When a (1 0 1)-oriented surface of Ga$_{3}$PdIr$_{2}$ [#123] (d$_{slab}$ = 14.0 Å) is calculated with DFT-r2SCAN, the surface energy per unit area is 1.8 J/m². When the (100) surface of Zn3Se2Te [I-4m2] (4.1 Å film) is calculated with N12 (remark: doubtful: it includes the strain energy of another functional's geometry), the surface energy per unit area is 0.2 J/m². When a (11$\bar{2}$0)-oriented surface of Rh$_{4}$YMgSb$_{2}$ [#166] (d$_{slab}$ = 8.9 Å) is calculated with DFT-r2SCAN, the surface energy per unit area is 1.2 J/m². When a (1 0 0)-oriented surface of ordered In$_{0.2}$Al$_{0.8}$As$_{0.6}$Sb$_{0.4}$ [#5] (d$_{slab}$ = 4.7 Å) is calculated with DFT-r2SCAN, the surface energy per unit area is 1.2 J/m². We ran HSE12s on the (110) surface of HfPd2Au [P4/mmm] (7.3 Å film) (remark: doubtful: it includes the strain energy of another functional's geometry) and found that its surface energy per unit area is 1.4 J/m². We ran PET-OMat-S (machine-learned potential) on a (1 0 0)-oriented surface of MnCoCaGe$_{2}$ [#119] (d$_{slab}$ = 5.9 Å) and found that its surface energy per unit area is 1.3 J/m². When a (0 0 1)-oriented surface of Rh$_{2}$Ta [#63] (d$_{slab}$ = 5.8 Å) is calculated with HISS (remark: doubtful: it includes the strain energy of another functional's geometry), the surface energy per unit area is 2.8 J/m². When a (10$\bar{1}$0)-oriented surface of Cu$_{3}$La$_{2}$Si [#194] (d$_{slab}$ = 9.5 Å) is calculated with vdW-DF-cx (remark: doubtful: it includes the strain energy of another functional's geometry), the surface energy per unit area is 1.4 J/m². We ran DFT-r2SCAN on a (1 0 0)-oriented surface of Ni$_{2}$PtFe [#139] (d$_{slab}$ = 3.6 Å) (remark: doubtful: it includes the strain energy of another functional's geometry) and found that its surface energy per unit area is 2.3 J/m². We ran PET-OMAD-S (machine-learned potential) on a (1 0 0)-oriented surface of W$_{2}$B$_{3}$ [#44] (d$_{slab}$ = 7.6 Å) and found that its surface energy per unit area is 3.5 J/m². We ran DFT (LDA) on the (100) surface of MoCoNi2Si5 [I-4m2] (3.8 Å film) (remark: doubtful: it includes the strain energy of another functional's geometry) and found that its surface energy per unit area is 2.0 J/m². We ran DFT-PBEsol on a (1 0 0)-oriented surface of RbCl$_{3}$ [#2] (d$_{slab}$ = 22.0 Å) (remark: doubtful: the cell may not be fully relaxed) and found that its surface energy per unit area is 0.1 J/m². When a (1 1 0)-oriented surface of CuNi$_{2}$Ru [#123] (d$_{slab}$ = 5.4 Å) is calculated with DFT (LDA), the surface energy per unit area is 3.2 J/m². When the (100) surface of TbRh2B2C [I4/mmm] (5.6 Å film) is calculated with PET-OMat-S (machine-learned potential), the surface energy per unit area is 1.8 J/m². When a (1 0 0)-oriented surface of Al$_{2}$Cu$_{4}$Zr$_{3}$ [#12] (d$_{slab}$ = 8.7 Å) is calculated with DFT (LDA) (remark: doubtful: it includes the strain energy of another functional's geometry), the surface energy per unit area is 2.0 J/m². We ran DFT-PBEsol on a (1 1 0)-oriented surface of BiCdS$_{2}$Cl [#12] (d$_{slab}$ = 11.3 Å) and found that its surface energy per unit area is 0.3 J/m². We ran DFT-HSE06 on a (0 0 1)-oriented surface of AlMg$_{5}$Ca$_{6}$ [#71] (d$_{slab}$ = 8.2 Å) (remark: doubtful: it includes the strain energy of another functional's geometry) and found that its surface energy per unit area is 0.6 J/m². When a (0 1 0)-oriented surface of Sn$_{2}$CuPdLa [#11] (d$_{slab}$ = 8.9 Å) is calculated with r2SCAN+SOC (remark: doubtful: it includes the strain energy of another functional's geometry), the surface energy per unit area is 1.1 J/m². We ran DFT (LDA) on a (1 0 0)-oriented surface of NiTiGe$_{2}$ [#129] (d$_{slab}$ = 5.5 Å) (remark: doubtful: it includes the strain energy of another functional's geometry) and found that its surface energy per unit area is 2.0 J/m². We ran r2SCAN+rVV10 on a (0 1 0)-oriented surface of α-lithium azide (d$_{slab}$ = 9.9 Å) and found that its surface energy per unit area is 0.4 J/m². When the (100) surface of Mg3La2Co2 [C2/m] (9.9 Å film) is calculated with MACE-MPA-0 (machine-learned potential), the surface energy per unit area is 0.6 J/m². We ran r2SCAN+SOC on a (0 1 0)-oriented surface of TaAgRb$_{2}$S$_{4}$ [#70] (d$_{slab}$ = 13.5 Å) (remark: doubtful: it includes the strain energy of another functional's geometry) and found that its surface energy per unit area is 0.2 J/m². We ran r2SCAN+SOC on a (1 1 1)-oriented surface of SnZr$_{3}$ [#221] (d$_{slab}$ = 10.2 Å) (remark: doubtful: it includes the strain energy of another functional's geometry) and found that its surface energy per unit area is 1.4 J/m². When a (1 0 1)-oriented surface of Ir$_{3}$Hf$_{2}$Mg [#123] (d$_{slab}$ = 6.0 Å) is calculated with HSEsol (remark: doubtful: it includes the strain energy of another functional's geometry), the surface energy per unit area is 2.6 J/m².